First-principles data

TaNbMo2 (space group Fm-3m) / DFT (r2SCAN) / C44: 58.32 GPa / directionally averaged bare plasma frequency: 8.103 eV / directionally averaged resistivity–mean free path product: 6.761 10⁻¹⁶ Ω m² / Poisson's ratio (Voigt–Reuss–Hill average): 0.348 / polycrystalline P-wave velocity: 5.408 km/s / polycrystalline shear wave velocity: 2.610 km/s
GaSrGeH (space group P3m1) / DFT-PBEsol / C44: 41.96 GPa / Poisson's ratio (Voigt–Reuss–Hill average): 0.180 / polycrystalline P-wave velocity: 4.595 km/s / polycrystalline shear wave velocity: 2.870 km/s / Debye characteristic temperature from elastic data: 355.3 K
ZnCdSSe (space group P3m1) / PET-OMAD-S (machine-learned potential) / C44: 19.08 GPa / Poisson's ratio (Voigt–Reuss–Hill average): 0.339 / polycrystalline P-wave velocity: 4.146 km/s / polycrystalline shear wave velocity: 2.047 km/s / Debye characteristic temperature from elastic data: 239.0 K
MoNbZrC2 (space group R3m) / PET-OMat-S (machine-learned potential) / C44: 81.50 GPa / Poisson's ratio (Voigt–Reuss–Hill average): 0.283 / polycrystalline P-wave velocity: 6.767 km/s / polycrystalline shear wave velocity: 3.725 km/s / Debye characteristic temperature from elastic data: 521.2 K